DFT results

β-Si₃N₄(0001) (NH₂: 6.0 nm⁻², NH: 6.0 nm⁻²), band of the twist of CH2 bonded to two C (mixed with the rock of CH3 bonded to C; bend of CH bonded to two C and Ru; one mode per cell) at the reacting site after the step N-H* + Ru(EtCp)(dmpd) → N-Ru(EtCp)* + Hdmpd (dmpd = 2,4-dimethylpentadienyl), 1.5 nm² cell; r2SCAN+rVV10 (remark: such values missed their lab check in r2SCAN+rVV10; the product may have lower forms); ω_harm 1282 cm-1; harmonic freq. (deuterated, H → D) 978 cm-1
cubic diamond (C), point defect Ru_C, charge +1, spin 1/2, about D2d symmetry, nucleus: C with 4 C at 1.52 to 1.56 Å, 2.57 Å from the atom with the most spin, mean of 4 alike; HSE06; smallest-magnitude principal value of the ¹³C hyperfine tensor 26.3 MHz; intermediate-magnitude principal value of the ¹³C hyperfine tensor 26.3 MHz; ¹³C hyperfine tensor eigenvalue with the largest absolute value 38.2 MHz; core polarisation term of the ¹³C isotropic HFCC -3.19 MHz
α-cristobalite SiO2(101) with 4.9 single silanols per nm², etch step (*NH)SiF(CH3)2 + HF(g) + NH3(g) → *NH2 + NH3(g) + SiF2(CH3)2(g) (HF breaking the last Si-N back bond, with NH3 as the proton's relay), 1.63 nm² cell; r2SCAN+rVV10; pre-reaction highest occupied energy level of the slab with respect to vacuum -7.14 eV; vacuum-aligned LUMO level of the starting slab -1.13 eV; vacuum-aligned highest occupied level of the product slab, free of gaseous products -7.46 eV; vacuum-referenced energy of the slab's lowest unoccupied state after reaction and desorption of any volatile product -1.41 eV
TiSi₂ (space group Cmcm), vacancy-assisted platinum migration, on Si's site, paired with a vacancy of Si, axes a < c < b; PBEsol on r2SCAN geometries (remark: not checked against measurements); impurity–vacancy binding energy (positive if attractive) -0.19 eV